Calculated properties

compound  theory  r(Mo–Si) for the bond formed in the first product [Å]  BO_Mayer(Mo–Si) of the new bond in product 1  Hirshfeld partial charge on the Mo atom of the first product [e]  newly formed H–Br bond distance in product 2 [Å]  MBO(H–Br) for the new bond in the second product
gas-phase silyl group transfer between MoBr4 and SiHCl3 producing Mo(SiCl3)Br3 and HBr  ωB97X-D3(BJ)  2.43  1.02  0.41  1.42  0.99